Relaxed structures from a DFT study of an extra C atom in amorphous W64B20N16

They can include metastable forms, forms that only their symmetry keeps from distorting, and reference structures, such as a clean host or a free molecule. Many lattices were held, and may come from another functional. Learned potentials proposed many of the starting structures, and made any amorphous part.

A cell of the glass with one added C atom (22 B, 1 C, 18 N and 70 W atoms), relaxed in r2SCAN:
111
Lattice="11.2352 -0.11 0.1272 -0.1084 11.122 -0.0003 0.1273 0.0018 10.972" pbc="T T T"
W 0.516 0.329 0.06
N 8.276 5.013 0.149
B 4.245 7.683 0.076
W 8.197 2.893 0.303
C 0.464 9.379 0.262
W 0.289 7.353 0.741
W 3.161 0.727 1.142
B 10.078 1.711 1.125
N 2.583 4.185 1.101
W 10.19 4.722 1.069
W 4.158 5.59 1.109
W 9.753 9.565 1.268
W 1.008 2.744 1.409
W 6.115 7.575 1.367
W 8.061 0.432 1.675
W 5.917 2.266 1.682
B 7.561 9.276 1.668
W 5.346 10.289 1.661
W 7.152 5.003 1.828
W 3.034 7.875 2.044
N 5.413 4.196 2.255
W 1.14 9.867 2.275
W 1.581 5.414 2.475
W 8.787 7.436 2.679
N 6.367 0.589 2.815
B 10.752 6.128 2.816
N 4.806 6.82 2.76
W 3.669 3.407 2.88
B 0.784 7.546 2.935
B 3.27 10.412 2.967
W 10.662 0.435 3.085
W 8.562 2.682 3.078
B 6.866 8.793 3.144
B 8.437 9.799 3.193
N 1.679 3.369 3.379
W 1.993 1.298 3.826
W 4.725 0.924 3.895
W 8.918 5.141 3.908
W 4.716 8.83 3.868
W 10.931 3.351 3.994
W 6.506 6.7 4.055
W 10.406 8.902 4.113
W 6.076 3.999 4.21
W 3.907 5.916 4.323
W 7.712 0.473 4.489
N 1.967 5.66 4.578
W 1.924 8.541 4.576
B 9.812 1.503 4.707
N 7.364 2.509 4.758
B 3.309 10.487 4.831
W 0.113 6.255 4.905
B 4.236 2.933 4.984
N 7.46 5.234 5.306
W 7.521 9.073 5.262
W 2.136 3.817 5.373
W 1.148 10.746 5.627
B 3.675 8.825 5.793
N 9.423 8.791 5.985
W 8.567 6.799 6.055
W 9.729 10.819 6.069
W 5.98 2.018 6.231
W 0.145 2.123 6.244
W 5.219 10.386 6.151
W 8.721 2.492 6.271
W 3.345 1.457 6.495
W 2.474 6.726 6.455
W 5.28 7.523 6.528
W 4.278 4.55 6.696
N 10.31 6.356 6.838
W 11.148 8.237 6.885
W 6.892 4.881 7.275
N 6.64 9.154 7.252
N 2.196 11.065 7.42
N 8.812 3.987 7.496
W 7.542 0.115 7.658
W 2.818 9.14 7.748
W 0.268 5.22 7.797
B 5.166 0.624 7.934
B 9.67 1.169 7.923
N 0.206 3.243 7.93
B 2.472 5.294 8.237
B 9.456 10.572 8.25
W 0.476 0.215 8.297
W 2.215 3.111 8.32
N 0.803 9.172 8.341
W 7.174 7.319 8.399
N 5.185 4.9 8.534
W 5.046 2.82 8.602
W 7.751 2.639 8.765
W 5.178 9.562 8.781
W 4.159 6.689 8.984
W 1.442 7.266 9.026
W 3.282 0.553 9.223
W 9.054 4.986 9.18
N 8.691 8.25 9.232
W 10.388 9.094 9.694
W 10.962 2.787 9.972
W 9.284 0.603 10.13
W 6.343 5.248 10.132
B 10.876 5.954 10.062
W 6.199 0.705 10.229
B 5.92 7.703 10.178
B 1.864 2.054 10.319
W 1.706 4.923 10.432
B 6.166 2.951 10.525
W 7.523 9.518 10.495
W 2.646 9.222 10.706
B 4.386 10.541 10.716
W 3.881 2.942 10.889
B 2.76 6.933 10.887
W 8.75 7.053 10.928

A cell of the glass after its guest was taken out (22 B, 18 N and 70 W atoms), relaxed in r2SCAN:
110
Lattice="11.2352 -0.11 0.1272 -0.1084 11.122 -0.0003 0.1273 0.0018 10.972" pbc="T T T"
W 0.609 0.179 0.081
N 8.242 5.025 0.116
W 8.276 2.899 0.322
W 0.204 7.562 0.77
W 3.208 0.779 1.115
B 10.119 1.541 1.101
N 2.51 4.205 1.12
W 10.159 5.014 1.096
W 4.074 5.647 1.146
W 9.809 9.57 1.177
W 6.084 7.608 1.345
W 0.96 2.652 1.431
B 7.602 9.298 1.627
W 5.388 10.326 1.634
W 8.079 0.451 1.66
W 5.905 2.297 1.688
W 7.138 4.99 1.799
W 3.008 7.955 1.985
N 5.381 4.233 2.245
W 1.209 9.954 2.325
W 1.49 5.465 2.479
W 8.718 7.431 2.57
N 6.395 0.618 2.812
N 4.794 6.871 2.772
B 0.913 7.677 2.807
W 3.646 3.46 2.913
B 3.372 10.475 2.881
B 10.745 6.428 2.956
W 10.573 0.351 3.077
W 8.567 2.705 3.111
B 6.886 8.82 3.113
B 8.514 9.795 3.169
N 1.667 3.384 3.391
W 4.722 8.832 3.81
W 4.75 0.941 3.907
W 2.039 1.298 3.871
W 8.962 5.159 3.904
W 6.519 6.699 4.02
W 10.449 8.712 4
W 10.972 3.215 4.066
W 6.057 4.001 4.2
W 3.912 5.957 4.356
W 7.713 0.44 4.492
N 1.927 5.87 4.585
B 9.818 1.419 4.741
W 1.885 8.38 4.666
B 3.293 10.441 4.717
N 7.367 2.493 4.753
B 4.193 2.946 5.003
W 0.005 5.871 5.085
W 7.521 9.039 5.244
N 7.456 5.228 5.272
W 2.08 3.893 5.391
W 1.177 10.706 5.603
B 3.687 8.931 5.72
N 9.459 8.701 5.896
W 8.573 6.754 6.072
W 5.235 10.415 6.123
W 9.767 10.711 6.063
W 5.973 2.043 6.232
W 0.164 2.077 6.299
W 8.736 2.443 6.289
W 5.235 7.52 6.508
W 3.349 1.508 6.551
W 2.425 6.615 6.565
W 4.257 4.568 6.716
W 11.218 8.085 6.803
N 10.248 6.228 6.974
N 6.614 9.156 7.214
W 6.891 4.853 7.254
N 2.204 11.058 7.393
N 8.792 3.926 7.525
W 7.555 0.115 7.632
W 2.834 9.123 7.666
B 5.189 0.647 7.936
B 9.692 1.096 7.879
W 0.257 5.106 7.92
N 0.272 3.094 8.047
N 0.792 9.125 8.24
B 9.439 10.511 8.245
W 0.466 0.098 8.315
W 7.159 7.342 8.332
W 2.274 3.122 8.411
B 2.461 5.29 8.351
N 5.204 4.92 8.525
W 5.076 2.846 8.629
W 7.748 2.616 8.793
W 5.168 9.576 8.759
W 4.175 6.717 8.98
W 1.423 7.31 9.069
W 3.288 0.541 9.208
W 9.085 4.969 9.181
N 8.637 8.32 9.182
W 10.424 8.962 9.642
W 9.297 0.598 10.085
W 11 2.801 10.113
W 6.347 5.309 10.12
B 10.81 6.144 10.063
W 6.161 0.726 10.235
B 5.929 7.721 10.156
B 1.908 1.946 10.396
W 1.619 5.013 10.523
W 7.524 9.57 10.453
B 6.199 2.985 10.555
W 2.608 9.279 10.661
B 4.379 10.534 10.704
W 3.873 3.007 10.91
B 2.767 7 10.859
W 8.671 7.074 10.866
B 4.369 7.753 11.007

A cell of the glass with one added C atom (22 B, 1 C, 18 N and 70 W atoms), relaxed in r2SCAN:
111
Lattice="11.5035 0.0284 0.0141 0.0335 10.9705 -0.273 0.0143 -0.2763 10.9662" pbc="T T T"
W 7.224 0.21 0.173
B 0.724 6.95 0.287
W 0.068 9.27 0.456
W 4.379 7.914 0.556
W 9.921 0.807 0.667
W 4.455 4.791 0.839
W 9.911 6.845 0.761
B 2.114 7.646 0.984
W 7.235 2.947 1.087
W 6.947 8.365 1.121
W 7.236 5.631 1.208
W 0.713 2.547 1.254
W 9.746 3.84 1.328
N 5.921 1.412 1.389
B 2.968 3.205 1.399
W 2.518 9.833 1.491
C 1.645 0.747 1.581
W 5.141 10.552 1.603
W 1.603 5.375 1.726
N 7.283 10.273 1.828
W 9.303 9.613 2.062
B 9.086 5.655 2.333
N 0.06 3.991 2.462
B 5.918 4.174 2.539
N 9.585 0.617 2.65
W 0.27 7.967 2.733
B 5.08 8.563 2.732
W 0.131 0.161 2.817
N 3.341 5.713 2.833
W 5.446 6.37 2.987
W 2.872 1.448 3.142
W 2.979 7.685 3.144
W 5.978 2.094 3.445
W 8.697 7.463 3.442
W 3.826 3.886 3.517
N 4.603 0.605 3.58
W 7.914 4.414 3.636
W 10.792 5.503 3.617
B 1.701 9.644 3.57
W 6.902 9.674 3.741
W 8.788 1.988 3.9
W 0.05 2.716 4.092
W 3.963 9.931 4.33
N 7.217 0.672 4.435
W 1.901 5.688 4.594
B 10.647 7.546 4.727
N 11.133 0.824 4.779
W 10.543 9.778 4.759
N 5.052 5.682 4.852
N 7.293 7.917 4.872
N 5.019 2.8 5.221
W 1.618 0.399 5.336
W 1.473 8.358 5.372
B 0.204 4.438 5.496
W 6.956 5.961 5.507
W 2.074 3.086 5.59
W 9.402 4.191 5.746
N 8.865 2.1 5.93
W 4.119 7.192 5.9
W 6.886 2.868 6.011
W 8.138 0.036 6.156
W 8.889 8.107 6.17
B 4.903 10.695 6.212
W 4.244 4.46 6.288
W 6.143 8.897 6.328
W 11.123 6.325 6.485
N 8.936 6.019 6.635
B 0.442 9.977 6.626
W 10.733 1.035 6.824
W 4.182 1.689 6.901
B 10.02 9.913 6.947
W 3.019 9.785 7.085
W 2.205 6.852 7.533
B 0.887 8.585 7.548
B 5.997 6.861 7.55
N 7.175 10.299 7.564
W 0.38 3.707 7.657
B 2.631 3.257 7.792
W 6.922 4.667 7.828
W 9.053 2.666 7.949
W 1.555 1.246 7.978
B 4.347 6.018 8.038
N 0.713 5.639 8.229
B 9.698 8.784 8.205
W 9.022 6.576 8.569
W 5.393 -0.203 8.703
W 4.48 8.201 8.688
W 7.306 8.61 8.789
N 2.039 10.576 8.809
W 8.818 0.119 8.892
N 4.811 1.792 8.866
W 4.535 3.892 8.893
N 10.292 3.927 8.927
W 11.352 10.242 8.875
W 6.816 2.188 9.189
W 11.417 7.362 9.182
W 11.003 2.07 9.803
W 6.003 6.206 9.775
W 2.155 8.778 9.784
W 8.567 4.346 10.04
W 2.23 3.294 10.126
W 2.886 6.013 10.07
W 0.054 4.789 10.248
B 8.718 1.951 10.377
B 6.277 3.997 10.413
W 9.295 8.849 10.4
B 5.737 9.235 10.372
B 8.038 6.824 10.55
B 4.075 9.728 10.555
W 2.523 0.62 10.723
W 4.678 1.92 10.914

A cell of the glass after its guest was taken out (22 B, 18 N and 70 W atoms), relaxed in r2SCAN:
110
Lattice="11.5035 0.0284 0.0141 0.0335 10.9705 -0.273 0.0143 -0.2763 10.9662" pbc="T T T"
W 4.588 2.126 -0.028
W 2.316 0.901 0.086
W 7.231 0.2 0.168
B 0.712 6.95 0.3
W 0.118 9.301 0.468
W 10.002 0.791 0.626
W 4.393 7.908 0.565
W 9.911 6.861 0.767
W 4.406 4.725 0.852
B 2.139 7.607 0.964
W 7.196 2.961 1.076
W 6.958 8.377 1.118
W 7.2 5.641 1.207
W 0.634 2.545 1.252
W 9.709 3.864 1.304
N 5.925 1.412 1.39
B 2.897 3.025 1.382
W 2.549 9.787 1.503
W 5.131 10.585 1.604
W 1.576 5.368 1.731
N 7.304 10.283 1.824
W 9.341 9.652 2.053
B 9.065 5.67 2.334
N 0.029 3.995 2.467
N 9.631 0.671 2.6
B 5.898 4.164 2.555
W 0.307 7.959 2.719
B 5.08 8.548 2.718
W 0.226 0.186 2.76
N 3.367 5.64 2.789
W 5.421 6.314 3.023
W 2.828 1.329 3.056
W 2.971 7.647 3.145
W 6.006 2.095 3.437
W 8.72 7.497 3.431
W 3.771 3.781 3.482
N 4.583 0.616 3.59
W 7.901 4.414 3.637
W 10.783 5.515 3.618
B 1.752 9.68 3.572
W 6.898 9.679 3.726
W 8.798 1.981 3.884
W 0.074 2.726 4.098
W 3.996 9.899 4.325
N 7.226 0.671 4.431
W 1.908 5.675 4.58
N 11.173 0.83 4.738
B 10.676 7.559 4.713
W 10.579 9.791 4.711
N 5.061 5.703 4.901
N 7.31 7.913 4.865
N 5.009 2.808 5.21
W 1.628 0.408 5.355
W 1.491 8.372 5.379
B 0.227 4.454 5.492
W 6.978 5.961 5.507
W 2.099 3.071 5.582
W 9.42 4.193 5.733
N 8.858 2.106 5.926
W 4.116 7.211 5.907
W 6.872 2.893 5.998
W 8.151 0.034 6.141
W 8.924 8.135 6.14
B 4.904 10.682 6.21
W 4.241 4.459 6.294
W 6.167 8.875 6.317
W 11.134 6.339 6.478
N 8.969 6.045 6.609
B 0.478 10.014 6.637
W 10.725 1.051 6.791
W 4.179 1.675 6.935
B 10.05 9.931 6.929
W 3.007 9.817 7.12
W 2.214 6.872 7.546
N 7.202 10.283 7.539
W 0.37 3.712 7.638
B 6.002 6.874 7.563
B 0.922 8.625 7.567
B 2.622 3.239 7.801
W 9.025 2.685 7.945
W 6.853 4.655 7.851
W 1.552 1.237 7.987
B 4.365 6.017 8.042
N 0.726 5.639 8.229
B 9.707 8.787 8.187
W 9.039 6.57 8.552
W 5.433 -0.201 8.665
W 4.477 8.219 8.697
W 7.315 8.604 8.78
W 8.813 0.132 8.878
N 4.776 1.761 8.914
W 4.512 3.876 8.918
N 10.274 3.948 8.912
W 11.356 10.261 8.876
N 2.034 10.665 8.938
W 6.802 2.18 9.206
W 11.436 7.372 9.187
W 10.976 2.092 9.778
W 5.98 6.222 9.792
W 2.17 8.832 9.767
W 8.54 4.371 10.033
W 2.181 3.292 10.134
W 2.862 5.984 10.065
W 0.044 4.793 10.239
B 8.702 1.941 10.409
B 6.263 4.015 10.397
W 9.321 8.847 10.392
B 5.739 9.248 10.373
B 8.039 6.83 10.532
B 4.079 9.732 10.579

A cell of the glass with one added C atom (22 B, 1 C, 18 N and 70 W atoms), relaxed in r2SCAN:
111
Lattice="11.5035 0.0284 0.0141 0.0335 10.9705 -0.273 0.0143 -0.2763 10.9662" pbc="T T T"
W 4.615 2.188 -0.036
W 2.333 0.955 0.059
W 7.247 0.242 0.168
B 0.77 7.01 0.198
W 0.114 9.327 0.475
W 10.007 0.796 0.632
W 4.408 7.941 0.579
W 9.938 6.892 0.725
W 4.394 4.804 0.848
B 2.147 7.668 0.971
W 7.225 2.992 1.087
W 6.984 8.415 1.103
W 7.218 5.677 1.189
W 0.66 2.56 1.262
B 2.896 3.081 1.325
W 9.727 3.916 1.292
N 5.939 1.444 1.359
W 2.542 9.84 1.538
W 1.616 5.401 1.633
W 5.136 10.615 1.586
N 7.336 10.322 1.817
W 9.378 9.667 2.046
B 9.098 5.713 2.31
N 0.069 4.027 2.447
N 9.669 0.674 2.612
B 5.912 4.203 2.557
B 5.118 8.601 2.712
W 0.254 0.231 2.776
N 3.406 5.692 2.765
W 0.33 7.994 2.752
W 2.892 1.373 3.015
W 5.468 6.367 2.992
W 3.016 7.714 3.127
W 6.016 2.101 3.407
W 3.778 3.8 3.43
W 8.731 7.521 3.412
N 4.624 0.623 3.597
W 7.909 4.466 3.608
W 10.821 5.539 3.595
B 1.719 9.66 3.641
W 6.927 9.688 3.717
W 8.851 2.036 3.851
W 0.15 2.769 4.111
W 4.021 9.92 4.321
N 7.264 0.731 4.436
W 1.915 5.732 4.491
N 11.218 0.879 4.746
B 10.678 7.573 4.704
W 10.686 9.795 4.712
N 5.11 5.917 4.912
N 7.277 7.963 4.875
N 5.014 2.78 5.134
W 1.661 0.448 5.358
W 2.223 3.105 5.531
B 0.308 4.495 5.499
W 7.066 5.995 5.474
W 1.582 8.319 5.476
W 9.461 4.217 5.707
N 8.921 2.135 5.897
W 6.923 2.88 5.892
W 8.194 0.085 6.118
W 4.056 7.263 6.086
W 8.926 8.199 6.078
W 4.536 4.486 6.215
C 4.867 10.75 6.238
W 6.058 9.045 6.258
W 11.101 6.354 6.484
N 8.98 6.089 6.563
B 0.517 10.019 6.642
W 10.767 1.069 6.778
W 4.217 1.698 6.919
B 10.082 9.966 6.911
W 3.1 9.978 7.124
W 2.33 5.522 7.282
N 7.211 10.347 7.512
W 0.297 3.679 7.617
B 6.049 7.006 7.572
B 0.93 8.602 7.564
B 2.48 7.819 7.707
B 2.61 3.279 7.776
W 6.816 4.69 7.836
W 9.01 2.697 7.898
W 1.584 1.3 7.994
B 4.544 6.031 8.023
N 0.529 5.629 8.228
B 9.711 8.834 8.155
W 8.969 6.652 8.517
W 5.447 -0.144 8.682
W 4.497 8.294 8.716
W 7.303 8.692 8.787
W 8.836 0.171 8.867
N 4.799 1.826 8.905
W 4.503 3.916 8.912
W 11.374 10.277 8.864
N 2.041 10.699 8.921
N 10.252 3.869 8.956
W 11.424 7.404 9.139
W 6.826 2.23 9.208
W 10.993 2.091 9.802
W 6.001 6.256 9.79
W 2.171 8.871 9.822
W 8.536 4.426 9.996
W 2.919 6.116 10.014
W 2.18 3.367 10.099
W 0.044 4.817 10.211
B 8.7 1.945 10.424
B 6.257 4.043 10.406
W 9.338 8.88 10.365
B 5.736 9.328 10.375
B 8.056 6.858 10.534
B 4.064 9.765 10.609
